First-principles data

Within DFT (PBEsol), Co incorporated on the Pd sublattice (Co$_\text{Pd}$) in BaCa$_3$Pd (I4mm, #107) (1/5 substitution) is found to have a substitution energy E$_{sub}$ of 2.07 eV.
Bi incorporated on the Nb sublattice (Bi$_\text{Nb}$) in TaNbMo$_2$S$_8$ (Pmm2, #25) (1/4 substitution) was studied in MACE-MPA-0 (machine-learned potential) (remark: doubtful: it includes the strain energy of another functional's geometry), where its substitution energy E$_{sub}$ equals 5.06 eV.
Within BLYP, Lu incorporated on the Sn sublattice (Lu$_\text{Sn}$) in IrSn (P-3m1, #164) (1/18 substitution) (remark: doubtful: it includes the strain energy of another functional's geometry) is found to have a substitution energy E$_{sub}$ of -1.42 eV.
Sc substituting for In in rock-salt InP (Fm-3m) (1 in 16) was studied in DFT (PBEsol), where its substitution energy E$_{sub}$ equals -2.28 eV.
Au substituting for Ru (site 5 of 5) in RuIr (Cm) (1 in 15) was studied in MACE-MPA-0 (machine-learned potential), where its substitution energy E$_{sub}$ equals 1.50 eV.
W substituting for Ta in MgTiTa (P4/nmm) (1 in 8) was studied in r²SCAN+SOC (remark: doubtful: it includes the strain energy of another functional's geometry), where its substitution energy E$_{sub}$ equals -0.12 eV.
La incorporated on the Ba sublattice (La$_\text{Ba}$) in Ba$_2$Ag$_3$GaAl$_4$ (C222, #21) (1/6 substitution) was studied in PET-OMat-S (machine-learned potential), where its substitution energy E$_{sub}$ equals -0.75 eV.
Within PET-OMat-S (machine-learned potential), Se incorporated on the As sublattice (Se$_\text{As}$) (4-fold site) in CdAs$_4$ (P2$_1$/c, #14) (1/24 substitution) is found to have a substitution energy E$_{sub}$ of 0.02 eV.
Within DFT (PBEsol), Mn incorporated on the Ni sublattice (Mn$_\text{Ni}$) (next to 3 Ni, 6 Ru and 5 Si) in RuNiSi (P3m1, #156) (1/12 substitution) is found to have a substitution energy E$_{sub}$ of 0.34 eV.
Within DFT (r2SCAN), Se incorporated on the O sublattice (Se$_\text{O}$) in B1 ZnO (1/27 substitution) is found to have a substitution energy E$_{sub}$ of 4.43 eV.
Cd incorporated on the Si sublattice (Cd$_\text{Si}$) in hexagonal CrSi$_2$ (1/18 substitution) was studied in OFR2 (remark: doubtful: it includes the strain energy of another functional's geometry), where its substitution energy E$_{sub}$ equals 2.94 eV.
Within SevenNet-l3i5 (machine-learned potential), Si incorporated on the P sublattice (Si$_\text{P}$) (site 2 of 2) in RbP$_2$H$_3$O$_6$ (P-1, #2) (1/4 substitution) is found to have a substitution energy E$_{sub}$ of -0.02 eV.
Within MACE-MPA-0 (machine-learned potential), Mo incorporated on the Ta sublattice (Mo$_\text{Ta}$) in TaS$_2$ (R-3m, #166) (1/8 substitution) (remark: doubtful: it includes the strain energy of another functional's geometry) is found to have a substitution energy E$_{sub}$ of 1.01 eV.
Pt substituting for Ta in rock-salt TaC (Fm-3m) (1 in 16) was studied in vdW-DF2 (remark: doubtful: it includes the strain energy of another functional's geometry), where its substitution energy E$_{sub}$ equals 5.18 eV.
N incorporated on the O sublattice (N$_\text{O}$) (site 2 of 4) in Ba$_3$ZrTa$_2$O$_9$ (P4/mmm, #123) (1/18 substitution) was studied in DFT (PBEsol), where its substitution energy E$_{sub}$ equals 2.60 eV.
Within AM05, Al incorporated on the Sn sublattice (Al$_\text{Sn}$) in YRh$_2$Sn (I4/mmm, #139) (1/8 substitution) (remark: doubtful: it includes the strain energy of another functional's geometry) is found to have a substitution energy E$_{sub}$ of -0.21 eV.
Within DFT (r2SCAN), Na incorporated on the Mg sublattice (Na$_\text{Mg}$) in MgPt$_3$O$_6$ (Cmmm, #65) (1/6 substitution) is found to have a substitution energy E$_{sub}$ of 2.49 eV.
Within DFT (PBEsol), Pd incorporated on the Ir sublattice (Pd$_\text{Ir}$) in pyrite IrO$_2$ (1/16 substitution) is found to have a substitution energy E$_{sub}$ of 0.96 eV.
Within hybrid DFT (HSE06), Mn incorporated on the Co sublattice (Mn$_\text{Co}$) in La$_5$Co$_2$Sn (Fmmm, #69) (1/8 substitution) (remark: doubtful: it includes the strain energy of another functional's geometry) is found to have a substitution energy E$_{sub}$ of -1.95 eV.
Within vdW-DF2, As substituting for N (site 5 of 5) in Ga7AlN5P3 (P3m1) (1 in 15) (remark: doubtful: it includes the strain energy of another functional's geometry) is found to have a substitution energy E$_{sub}$ of 1.39 eV.
S incorporated on the Br sublattice (S$_\text{Br}$) in Sr$_3$AsClBr$_2$ (P4/mmm, #123) (1/8 substitution) was studied in PET-OMat-S (machine-learned potential), where its substitution energy E$_{sub}$ equals 0.88 eV.
Within hybrid DFT (HSE06), Br incorporated on the Se sublattice (Br$_\text{Se}$) (6-fold site) in Nb$_6$SnSe$_8$ (P-3, #147) (1/16 substitution) (remark: doubtful: it includes the strain energy of another functional's geometry) is found to have a substitution energy E$_{sub}$ of 1.35 eV.
Within DFT (r2SCAN), Ag incorporated on the Bi sublattice (Ag$_\text{Bi}$) (site 1 of 2) in monoclinic BaBiO$_3$ (C2/m, #12) (1/6 substitution) (remark: doubtful: it includes the strain energy of another functional's geometry) is found to have a substitution energy E$_{sub}$ of 2.58 eV.
Within DFT-LDA, Sn incorporated on the Ta sublattice (Sn$_\text{Ta}$) in NiTa$_2$O$_6$ (P4$_2$/mnm, #136) (1/8 substitution) (remark: doubtful: it includes the strain energy of another functional's geometry) is found to have a substitution energy E$_{sub}$ of 5.89 eV.